First-principles data

GeHfO$_{3}$ [R3m] by DFT (r2SCAN) -> hole conductivity effective mass (directional harmonic mean) 1.521 m_0
Cs2Sr2PAs [P4mm] by DFT (r2SCAN) -> hole conductivity effective mass (directional harmonic mean) 1.055 m_0